HfIrAl2 in Cmcm; DFT (r2SCAN); interband ε2 (3 eV): 12; interband ε2 (5 eV): 9.2
Ga2Pd2Ba3 in Immm, no. 71; DFT (r2SCAN); absorption of a small sphere in water (400 to 700 nm): 26 μm²/μm³; absorption of a small sphere in water (700 to 1350 nm): 6.2 μm²/μm³
HfNiAsO6 in P4_2nm, no. 102; r2SCAN+U; field gradient Vzz (Ni): 6.42 ×10²¹ V/m²; field gradient's asymmetry (Ni): 0.71; quadrupole coupling size (Ni): 25.1 MHz; highest NQR line (Ni): 13.6 MHz; field gradient Vzz (Hf): -17.3 ×10²¹ V/m²; field gradient's asymmetry (Hf): 0.12
UHgAgBr6 in P-31c, no. 163; r2SCAN+rVV10; band centre from the valence band top (filled shells, U 5f): -0.30 eV; electrons per atom (filled shells, Br 4p): 5.4; band centre from the valence band top (filled shells, Br 4p): -3.59 eV